First-principles data

Mg7InSn2 (space group I4/mmm), Bi substituting for Sn, 25% Bi by DFT (PBEsol) -> D(E) averaged from about 0.4 eV below to about 0.4 eV above EF 0.308 states/eV per atom
Ge₂TiZr₂ (space group No. 127), neutral titanium vacancy (VTi), simulation box of 30 atoms by mBEEF -> D(E) averaged from about 0.4 eV below to about 0.4 eV above EF 0.753 states/eV per atom
infinite-layer LaNiO₂, potassium at the lanthanum position (KLa), on 1 of 8 sublattice sites by r2SCAN meta-GGA -> D(E) averaged from about 0.4 eV below to about 0.4 eV above EF 0.121 states/eV per atom, total spin moment per cell 5.957 μB, maximum site-projected spin moment 0.766 μB
Ca2Zn3Ga4Al (space group P-4m2), neutral Zn-on-Ga antisite (site 2 of 3), 40-atom cell by DFT-LDA -> D(E) averaged from about 0.4 eV below to about 0.4 eV above EF 0.300 states/eV per atom
La13Zn2 (space group P-1) by r2SCAN meta-GGA -> D(E) averaged from about 0.4 eV below to about 0.4 eV above EF 1.329 states/eV per atom
MoTe₄W (space group No. 31) by TPSS -> D(E) averaged from about 0.4 eV below to about 0.4 eV above EF 0.303 states/eV per atom
Hf3ZrBi2P2 (space group P3m1) by MGGAC -> D(E) averaged from about 0.4 eV below to about 0.4 eV above EF 0.293 states/eV per atom
Ti4AuC2As (space group P-6m2), Cu substituting for Au, 1 in 4 by HISS -> D(E) averaged from about 0.4 eV below to about 0.4 eV above EF 0.465 states/eV per atom
HfSi₂ (space group No. 15), scandium at the hafnium position (ScHf), on 1 of 10 sublattice sites by HSE06 hybrid DFT -> D(E) averaged from about 0.4 eV below to about 0.4 eV above EF 0.179 states/eV per atom
CoMnSi₂ (space group No. 12) by DFT (PBEsol) -> D(E) averaged from about 0.4 eV below to about 0.4 eV above EF 0.387 states/eV per atom, isotropic shear modulus μ (Hill approximation) 120.6 GPa, aggregate Young's modulus Y (VRH) 311.9 GPa, νH 0.294, polycrystalline longitudinal sound velocity 7.789 km/s, aggregate shear-wave velocity VS 4.210 km/s
D022 Al₃Nb by r2SCAN+SOC -> D(E) averaged from about 0.4 eV below to about 0.4 eV above EF 0.160 states/eV per atom
Hf₄InTe₈ (space group No. 166), neutral hafnium vacancy (VHf) (site 1 of 2), simulation box of 26 atoms by HSE06 hybrid DFT -> D(E) averaged from about 0.4 eV below to about 0.4 eV above EF 0.228 states/eV per atom
Al₈Mn₄Sc (space group No. 139), neutral aluminum antisite on the manganese site (AlMn), simulation box of 26 atoms by HSE06 hybrid DFT -> D(E) averaged from about 0.4 eV below to about 0.4 eV above EF 0.269 states/eV per atom
NiAgCu2 (space group I4/mmm), neutral Cu vacancy, 32-atom cell by r2SCAN+rVV10 -> D(E) averaged from about 0.4 eV below to about 0.4 eV above EF 0.684 states/eV per atom
CoSiTi (space group No. 157), lutetium at the titanium position (LuTi), on 1 of 9 sublattice sites by r2SCAN meta-GGA -> D(E) averaged from about 0.4 eV below to about 0.4 eV above EF 0.622 states/eV per atom
A15 Nb3Ge (space group Pm-3n), Sb substituting for Nb, 1 in 24 by DFT-LDA -> D(E) averaged from about 0.4 eV below to about 0.4 eV above EF 0.866 states/eV per atom
CSc₃ (space group No. 166), neutral scandium vacancy (VSc) (3-fold site), simulation box of 36 atoms by HSE06 hybrid DFT -> D(E) averaged from about 0.4 eV below to about 0.4 eV above EF 0.722 states/eV per atom
Ir₃Ti₅ (space group No. 123), molybdenum at the titanium position (MoTi) (site 3 of 3), on 1 of 20 sublattice sites by revTPSS -> D(E) averaged from about 0.4 eV below to about 0.4 eV above EF 0.814 states/eV per atom
Si₃TaTi₂ (space group No. 10), neutral tantalum vacancy (VTa), simulation box of 36 atoms by r2SCAN meta-GGA -> D(E) averaged from about 0.4 eV below to about 0.4 eV above EF 0.556 states/eV per atom
PdIn (space group Pm-3m), Fe substituting for Pd, 25% Fe by DFT (PBEsol) -> D(E) averaged from about 0.4 eV below to about 0.4 eV above EF 0.359 states/eV per atom, spin polarisation in the vicinity of the Fermi level -0.46 %, total spin moment per cell 1.851 μB, maximum site-projected spin moment 2.189 μB
Cu₇Zn₂ (space group No. 189), neutral copper vacancy (VCu) (11-fold site), simulation box of 27 atoms by DFT (PBEsol) -> D(E) averaged from about 0.4 eV below to about 0.4 eV above EF 0.299 states/eV per atom
Ti4GeN3 (space group P63/mmc) by r2SCAN+SOC -> D(E) averaged from about 0.4 eV below to about 0.4 eV above EF 0.455 states/eV per atom
Ta2Nb2V3C7 (space group R-3m), Si substituting for C (next to 6 V), 14.3% Si by HSE03 -> D(E) averaged from about 0.4 eV below to about 0.4 eV above EF 0.445 states/eV per atom
Ag3As2O8 (space group P-1) by PBEsol+D3(BJ) -> D(E) averaged from about 0.4 eV below to about 0.4 eV above EF 0.334 states/eV per atom